DFT results

Q: What does r²SCAN give for C at the coincidence interface of Ir(111) with N-terminated WC-type TaN(0001) (substituting on the most compressed Ir site, one solute atom per 1.02 nm², matched at 16:13 surface cells, rotated by 13.9°, TaN strained by 2.7% and 2.7%) (remark: not checked against measurements; an idealized interface, with no sites tried inside the TaN; the solute relaxes over 1 Å off that site)?
A: The energy change on moving the solute from an interstitial site in bulk Ir to the segregation site is -0.75 eV.

Q: What does r²SCAN give for N at the Ir(111)/N-terminated TiN(111) coincidence interface (one solute atom per 1.02 nm², matched at 16:13 surface cells, rotated by 13.9°, TiN strained by 0.8% and 0.8%) (remark: not checked against measurements; an idealized interface, with no sites tried inside the TiN)?
A: The lowest segregation energy, referenced to an interstitial site in bulk Ir (negative values favour segregation) is -1.59 eV.

Q: What does RPBE give for Ir (fcc) sigma-3 (112)[1-10] symmetric tilt grain boundary containing C (one solute atom per 0.72 nm²) (remark: the same calculation in r2SCAN missed its lab check)?
A: The lowest segregation energy, referenced to an interstitial site in bulk Ir (negative values favour segregation) is -0.92 eV.

Task: estimate the RPBE result for N at the Ir(111)‖3C-SiC(111) coincidence interface, SiC being Si-terminated (one solute atom per 0.77 nm², matched at 4:3 surface cells, rotated by 30°, SiC strained by 1.9% and 1.9%) (remark: not checked against measurements; an idealized interface, with no sites tried inside the SiC).
Answer: lowest segregation energy, referenced to an interstitial site in bulk Ir (negative values favour segregation) -1.67 eV

Task: estimate the r²SCAN result for B at the coincidence interface of Ir(111) with bcc Ta(110) (one solute atom per 0.77 nm², matched at 6:5 surface cells, rotated by 19.5°, Ta strained by 0.8% and -1.3%) (remark: not checked against measurements; an idealized interface, with no sites tried inside the Ta).
Answer: lowest segregation energy, referenced to an interstitial site in bulk Ir (negative values favour segregation) -0.62 eV

Task: estimate the r²SCAN result for hydrogen at the coincidence-lattice interface of iridium (111) with the oxygen-terminated (0001) face of α-quartz SiO2 (most stable interstitial site, one solute atom per 0.83 nm², matched at 13:4 surface cells, rotated by 13.9°, SiO2 strained by -0.4% and -0.4%) (remark: not checked against measurements; an idealized interface, with no sites tried inside the SiO2; the partner has distorted).
Answer: energy change on moving the solute from an interstitial site in bulk Ir to the segregation site -2.37 eV

Q: What does GGA-PBEsol give for C segregated to the coincidence interface between Ir(111) and N-terminated wurtzite AlN(000-1) (one solute atom per 0.77 nm², matched at 4:3 surface cells, rotated by 30°, AlN strained by 1% and 1%) (remark: not checked against measurements; an idealized interface, with no sites tried inside the AlN)?
A: The lowest segregation energy, referenced to an interstitial site in bulk Ir (negative values favour segregation) is -1.57 eV.

Q: What does GGA-PBEsol give for H at the coherent Ir(111)/Ru(0001) interface (one solute atom per 0.77 nm², matched at 1:1 surface cells, rotated by 0°, Ru strained by 0.5% and 0.5%) (remark: not checked against measurements; an idealized interface, with no sites tried inside the Ru)?
A: The lowest segregation energy, referenced to an interstitial site in bulk Ir (negative values favour segregation) is -0.35 eV.

Q: What does r²SCAN give for N segregant at the coincidence interface between Ir(111) and β-Si3N4(0001) (most stable interstitial site, one solute atom per 1.60 nm², matched at 25:3 surface cells, rotated by 30°, Si3N4 strained by 3.2% and 3.2%) (remark: not checked against measurements; an idealized interface, with no sites tried inside the Si3N4)?
A: The energy change on moving the solute from an interstitial site in bulk Ir to the segregation site is -2.38 eV.

Task: estimate the r2SCAN+rVV10 result for B at the coincidence interface of Ir(111) with two sheets of graphene (substituting on the most open Ir site, one solute atom per 0.83 nm², matched at 13:16 surface cells, rotated by 13.9°, graphene strained by -0.5% and -0.5%) (remark: not checked against measurements; an idealized interface, with no sites tried inside the graphene; the solute relaxes over 1 Å off that site).
Answer: energy change on moving the solute from an interstitial site in bulk Ir to the segregation site 0.08 eV